crystal, system, functional, remark, net p spin on the atom (in its PAW sphere) [electrons]
monoclinic ZrO2, "C_O-Sr_Zr pair, charge +1, spin 1/2, on the O site with 3 Zr at a mean 2.09 Å, about C1 symmetry, nucleus: O with 4 Zr at 2.13 to 2.28 Å, 3.09 Å from the atom with the most spin", HSE, this charge is never the stable one, 0.019
m-HfO2, "La_Hf-W_Hf pair, charge +2, spin 1/2, about C1 symmetry, nucleus: O with 1 O at 2.09 Å and 4 Hf at 2.19 to 2.56 Å, with the most spin", HSE, -, 0.432